Simulation summary

We ran vdW-DF2 on Sr2BiTaO6 (space group Pmm2) (at 8 GPa) (remark: doubtful: it relaxed to a cell whose proportions differ from the given one's by over 8%) and found that its hole mass (harmonic mean over directions) is 1.097 m_e.
When BiBaS₂F (space group P4/nmm, tetragonal) is calculated with LDA, the hole mass (harmonic mean over directions) is 0.863 m_e.
We ran PBE on SnHfSr₂O₆ (space group C2/m, monoclinic) (remark: doubtful) and found that its hole mass (harmonic mean over directions) is 2.078 m_e.
When ScGe2SbTe5 (space group P3m1) (-1.5% biaxial strain in the (0001) plane) is calculated with PBE, the hole mass (harmonic mean over directions) is 0.133 m_e.
We ran PW91 on In₂Tl₂IClBr₂ (space group P4mm, tetragonal) and found that its hole mass (harmonic mean over directions) is 0.430 m_e.
When ZnCd₂S₃ (space group I4̄m2, tetragonal) (+1% uniaxial deformation along [100]) is calculated with r2SCAN, the hole mass (harmonic mean over directions) is 0.391 m_e, the energy relative to the unstrained cell is 0.439 meV/atom and the uniaxial stress, positive in tension is 0.591 GPa.
We ran revPBE+D3 on Bi₂Sb₂S₃Se₃ (space group R3m, rhombohedral) (+0.5% uniaxial deformation along [11̄00]) and found that its hole mass (harmonic mean over directions) is 0.235 m_e, its energy relative to the unstrained cell is 0.131 meV/atom and its uniaxial stress, positive in tension is 0.313 GPa.
We ran GFN1-xTB (tight binding) on ordered Sn₀.₂Si₀.₈C (space group P3m1, trigonal) and found that its hole mass (harmonic mean over directions) is 1.086 m_e.
When tantala (space group Pmmn, orthorhombic) (+0.75% uniaxial deformation along [010]) is calculated with PBEsol, the hole mass (harmonic mean over directions) is 2.154 m_e, the energy relative to the unstrained cell is 0.570 meV/atom and the uniaxial stress, positive in tension is 1.952 GPa.
We ran r2SCAN+D3(BJ) on MoSeS (space group P-3m1) (-0.8% biaxial strain in the (0001) plane) and found that its hole mass (harmonic mean over directions) is 0.829 m_e, its energy relative to the unstrained cell is 2.172 meV/atom and its mean in-plane stress, positive in tension is -2.125 GPa.
We ran GLLB-SC on ZrSi₂O₆ (space group C222, orthorhombic) (remark: doubtful) and found that its hole mass (harmonic mean over directions) is 2.479 m_e.
We ran PBEsol on WSi₃O₈ (space group C2, monoclinic) (remark: doubtful) and found that its hole mass (harmonic mean over directions) is 6.748 m_e.